Q: What does PET-OMat-S (machine-learned potential) give for Cu2Sn [Fd-3m]?
A: The E$_{form}$ is 0.05 eV atom⁻¹.

Task: estimate the DFT-r2SCAN result for SrAg2Se2 [P-3m1].
Answer: crystal density 6.167 g/cm^3, average nearest-neighbor distance 2.816 Å, unit-cell parameter a 4.441 Å, unit-cell parameter c 7.273 Å and average distance from the Se site to its 4 nearest neighbors 2.759 Å

Q: What does DFT-PBEsol give for Ti2MoCu [Fm-3m]?
A: The E$_{form}$ is -0.13 eV atom⁻¹.

Task: estimate the DFT-r2SCAN result for monoclinic Mo$_{5}$W$_{3}$ [C2, monoclinic] (on the lattice of Ta3Mo5).
Answer: average nearest-neighbor distance 2.760 Å and average distance from the W site to its 14 nearest neighbors 2.956 Å

Q: What does DFT-HSE06 give for monoclinic GaSc$_{2}$N$_{3}$ [P2/m, monoclinic] (on the lattice of Sc2AlN3)?
A: The calculated minimum direct band gap is 1.667 eV.

Task: estimate the DFT-HSE06 result for tetragonal ZnPb$_{4}$TeSe$_{4}$ [I4/m, tetragonal].
Answer: calculated minimum direct band gap 1.542 eV

Q: What does LAK give for tetragonal Al$_{4}$GaN$_{2}$As$_{3}$ [I-4m2, tetragonal]?
A: The atomic volume is 17.3 Å³/atom.

Task: estimate the DFT-PBEsol result for orthorhombic Ni$_{2}$Co$_{2}$PdPt [Imm2, orthorhombic].
Answer: total magnetic moment per atom 0.92 μB per atom

Task: estimate the DFT-PBEsol result for monoclinic CuAuCs$_{4}$As$_{2}$ [C2/m, monoclinic] (at 8 GPa).
Answer: lowest ω$_{opt}$(Γ) (< 0 if imaginary) 60.22 cm⁻¹

Q: What does r2SCAN+D3(BJ) give for trigonal Pt$_{3}$TeS$_{2}$Se$_{3}$ [P3m1, trigonal]?
A: The lowest ω$_{opt}$(Γ) (< 0 if imaginary) is 23.47 cm⁻¹.

Task: estimate the PET-MAD-S 1.6 (machine-learned potential) result for Mg2SeTe [P3m1].
Answer: directionally averaged lattice thermal conductivity κ$_{L}$ at 300 K 11.35 W/m·K, lattice thermal conductivity perpendicular to the c axis at 300 K 11.99 W/m·K, c-axis phonon thermal conductivity κ$_{ph}$ at T = 300 K 10.08 W/m·K and isotopically pure lattice thermal conductivity κ$_{pure}$ at 300 K, averaged over x, y and z 12.01 W/m·K

Task: estimate the PET-OMat-S+D3(BJ) (machine-learned potential) result for P2S3 [P21/c].
Answer: lowest ω$_{opt}$(Γ) (< 0 if imaginary) 26.20 cm⁻¹

Q: What does DFT-PBEsol give for hexagonal Zn$_{2}$PtGe [P6$_{3}$/mmc, hexagonal] (remark: without LO-TO splitting)?
A: The highest phonon wavenumber at q = 0 (without LO–TO splitting) is 218 cm⁻¹.

Task: estimate the r2SCAN+SOC result for TiNb2Al9 [Fmmm].
Answer: average DOS within approximately ±0.4 eV of the Fermi level 0.266 states/eV per atom

Task: estimate the DFT-PBEsol result for rhombohedral Sn$_{5}$Ge$_{2}$Si$_{3}$ [R3m, rhombohedral] (at 2 GPa).
Answer: average DOS within approximately ±0.2 eV of the Fermi level 0.196 states/eV per atom

Task: estimate the DFT-PBEsol result for TaNb2W2Ru [Cmmm].
Answer: bulk modulus K 255 GPa